{"formula": "wurtzite ZnS", "sg": "P63mc", "case": "-1% biaxial strain in the (10-10) plane", "xc": "r2SCAN meta-GGA", "average κ_L at room temperature [W/mK]": 37.93, "κ_ph(300 K) perpendicular to the c axis [W/mK]": 38.01, "κ_ph ∥ c at room temperature [W/mK]": 37.78, "isotopically pure lattice thermal conductivity κ_pure at room temperature, averaged over x, y and z [W/mK]": 42.63, "measured": "unstrained ZnS (cubic, F-43m): thermal conductivity = 0.27 W/(cm K) (300 K); unstrained ZnS (wurtzite, P63mc): thermal conductivity = 27 W/(m K) (in the basal plane); unstrained ZnS (zincblende, F-43m): thermal conductivity = 26.4 W/(m K) (273 K, mineral)"}
{"formula": "La2Cu", "sg": "I4/mcm, No. 140", "xc": "vdW-DF-cx", "remark": "doubtful: it relaxed to a cell whose proportions differ from the given one's by over 8%", "near-Fermi-level density of states (DOS, window half-width ≈ 0.2 eV) [states/eV per atom]": 1.226}
{"formula": "LiCa2Mg3Au6", "sg": "Cmmm", "xc": "OFR2", "mean atomic volume [Å^3/atom]": 19.0}
{"formula": "Ca2ZrGeN4", "sg": "P2/m, No. 10", "case": "at 4 GPa", "xc": "DFT-LDA", "mean atomic volume [Å^3/atom]": 11.7}
{"formula": "ZrRhAuZn", "sg": "I-4m2, No. 119", "xc": "TM", "average Fermi velocity [10⁵ m/s]": 1.791}
{"formula": "TaPdIn", "sg": "Cmcm, No. 63", "xc": "r²SCAN+D3(BJ)-ATM", "near-Fermi-level density of states (DOS, window half-width ≈ 0.2 eV) [states/eV per atom]": 0.374}
{"formula": "TePI", "sg": "P3m1", "xc": "HSE06+D3", "maximum zone-centre phonon frequency ω_max of the modelled cell [cm-1]": 325.4}
{"formula": "BaTiAs2", "sg": "P63/mmc, No. 194", "xc": "r2SCAN meta-GGA", "softest optical mode frequency at q = 0 (negative if unstable) [cm-1]": 65.53}
{"formula": "Cu2HfP2", "sg": "P-3m1, No. 164", "case": "at 8 GPa", "xc": "DFT (PBEsol)", "mean atomic volume [Å^3/atom]": 14.1}
{"formula": "Sc2GaN3", "sg": "Pmmm, No. 47", "xc": "DFT-LDA", "E_f [eV atom⁻¹]": -1.61}
{"formula": "Ca2La4Co3Ni", "sg": "Cm, No. 8", "xc": "DFT (PBEsol)", "near-Fermi-level density of states (DOS, window half-width ≈ 0.4 eV) [states/eV per atom]": 1.022, "Voigt–Reuss–Hill shear modulus [GPa]": 14.39, "VRH Young's modulus [GPa]": 38.22, "maximum zone-centre phonon frequency ω_max of the modelled cell [cm-1]": 171.1, "enthalpy of mixing ΔH_mix from the Cmmm end members CaLa2Ni2 and CaLa2Co2 [meV per atom]": 0.022, "ν (Hill average)": 0.328}
{"formula": "BaPtPb3", "sg": "I4mm", "xc": "optB88-vdW", "mean atomic volume [Å^3/atom]": 32.3}
{"formula": "GaZn5", "sg": "P-3m1, No. 164", "xc": "vdW-DF3-opt2", "E_f [eV atom⁻¹]": 0.04}
{"formula": "Li4CaSb2", "sg": "R-3m, No. 166", "xc": "HSE06 hybrid DFT", "remark": "doubtful: it includes the strain energy of another functional's geometry", "E_f [eV atom⁻¹]": -0.87}
{"formula": "rhombohedral molybdenum(IV) sulfide", "xc": "PBEsol+DMFT", "highest long-lived on-site d-electron moment in the paramagnetic (PM) phase [Bohr magnetons]": 0.000, "largest unscreened (instantaneous) d-shell local moment [Bohr magnetons]": 1.720}
{"formula": "MgIn3Ga2O8", "sg": "Imm2, No. 44", "xc": "HISS", "mean atomic volume [Å^3/atom]": 12.0}